First-principles data

We ran HSE06 + SOC on holes in BaCaAs2O7 (P-1) (remark: The holes are so heavy that they may hop rather than move in bands, which the calculation assumes) and found that its peak relaxation-time-normalized power factor at 300 K is 7.2 ×10¹⁰ W/(m K² s), its peak relaxation-time-normalized power factor at 600 K is 7.9 ×10¹⁰ W/(m K² s) and its peak relaxation-time-normalized power factor at 900 K is 7.9 ×10¹⁰ W/(m K² s).

When free carriers (electrons) in BaPd(SO4)2 (C2/m) is calculated with r2SCAN + SOC, the peak relaxation-time-normalized power factor at 300 K is 19 ×10¹⁰ W/(m K² s), the peak relaxation-time-normalized power factor at 600 K is 26 ×10¹⁰ W/(m K² s) and the peak relaxation-time-normalized power factor at 900 K is 29 ×10¹⁰ W/(m K² s).

When free carriers (electrons) in Ca5P8 (C2/m) is calculated with r2SCAN + SOC, the peak relaxation-time-normalized power factor at 300 K is 14 ×10¹⁰ W/(m K² s), the peak relaxation-time-normalized power factor at 600 K is 30 ×10¹⁰ W/(m K² s) and the peak relaxation-time-normalized power factor at 900 K is 43 ×10¹⁰ W/(m K² s).

We ran r2SCAN + SOC on holes in Ga7Te10 (R32) (remark: The undoped crystal's own electrons and holes change the coefficient by 10 μV/K or more up to 10¹⁹ per cm³ at 900 K, and the second set's often at heavier doping and lower temperature too. Those values hang on the gap, and on giving electrons and holes the same relaxation time. r2SCAN usually makes a gap too narrow. In the DFT code and without spin-orbit coupling, HSE06 gives these bands a gap of 1.58 eV) and found that its peak relaxation-time-normalized power factor at 300 K is 4.9 ×10¹⁰ W/(m K² s), its peak relaxation-time-normalized power factor at 600 K is 5.9 ×10¹⁰ W/(m K² s) and its peak relaxation-time-normalized power factor at 900 K is 6.3 ×10¹⁰ W/(m K² s).

We ran HSE06 + SOC on holes in Hg2GeSe4 (I-4) and found that its maximum power factor per unit relaxation time (PF/τ) for Seebeck magnitudes ≥ 100 μV/K at 300 K is 6.9 ×10¹⁰ W/(m K² s).

When free carriers (electrons) in CaCu2O4 (Pmna) is calculated with HSE06 + SOC, the peak relaxation-time-normalized power factor at 300 K is 27 ×10¹⁰ W/(m K² s), the peak relaxation-time-normalized power factor at 600 K is 48 ×10¹⁰ W/(m K² s) and the peak relaxation-time-normalized power factor at 900 K is 59 ×10¹⁰ W/(m K² s).

We ran r2SCAN + SOC on holes in SmBi (Fm-3m) (remark: The undoped crystal's own electrons and holes change the coefficient by 10 μV/K or more up to 10²¹ per cm³ at 300 K, up to 10²¹ at 600 K and up to 10²¹ at 900 K, and the second set's often at heavier doping and lower temperature too. Those values, of which some even have their sign reversed, hang on the overlap, and on giving electrons and holes the same relaxation time. r2SCAN can close a real gap. In the DFT code and without spin-orbit coupling, HSE06 gives these bands no gap) and found that its peak relaxation-time-normalized power factor at 300 K is 0.020 ×10¹⁰ W/(m K² s), its peak relaxation-time-normalized power factor at 600 K is 0.44 ×10¹⁰ W/(m K² s) and its peak relaxation-time-normalized power factor at 900 K is 1.3 ×10¹⁰ W/(m K² s).

We ran r2SCAN + SOC on holes in CaAl2O4 (P21/m) and found that its peak relaxation-time-normalized power factor at 300 K is 8.8 ×10¹⁰ W/(m K² s), its peak relaxation-time-normalized power factor at 600 K is 18 ×10¹⁰ W/(m K² s) and its peak relaxation-time-normalized power factor at 900 K is 32 ×10¹⁰ W/(m K² s).

We ran HSE06 + SOC on free carriers (electrons) in Cu2MoO4 (Fddd) and found that its peak relaxation-time-normalized power factor at 300 K is 12 ×10¹⁰ W/(m K² s), its peak relaxation-time-normalized power factor at 600 K is 22 ×10¹⁰ W/(m K² s) and its peak relaxation-time-normalized power factor at 900 K is 25 ×10¹⁰ W/(m K² s).

When holes in Cu2HgSnTeSe3 (Cm) is calculated with r2SCAN + SOC (remark: The undoped crystal's own electrons and holes change the coefficient by 10 μV/K or more up to 10²⁰ per cm³ at 300 K, up to 10²⁰ at 600 K and up to 10²⁰ at 900 K, and the second set's often at heavier doping and lower temperature too. Those values, of which some even have their sign reversed, hang on the overlap, and on giving electrons and holes the same relaxation time. r2SCAN can close a real gap), the peak relaxation-time-normalized power factor at 300 K is 9.4 ×10¹⁰ W/(m K² s), the peak relaxation-time-normalized power factor at 600 K is 31 ×10¹⁰ W/(m K² s) and the peak relaxation-time-normalized power factor at 900 K is 51 ×10¹⁰ W/(m K² s).

We ran HSE06 + SOC on free carriers (electrons) in ordered AlAs0.5P0.5 (P-4m2) and found that its peak relaxation-time-normalized power factor at 300 K is 3.5 ×10¹⁰ W/(m K² s), its peak relaxation-time-normalized power factor at 600 K is 14 ×10¹⁰ W/(m K² s) and its peak relaxation-time-normalized power factor at 900 K is 30 ×10¹⁰ W/(m K² s).

We ran r2SCAN + SOC on holes in Ga(SO4)F (C2/c) and found that its peak relaxation-time-normalized power factor at 300 K is 8.0 ×10¹⁰ W/(m K² s), its peak relaxation-time-normalized power factor at 600 K is 17 ×10¹⁰ W/(m K² s) and its peak relaxation-time-normalized power factor at 900 K is 21 ×10¹⁰ W/(m K² s).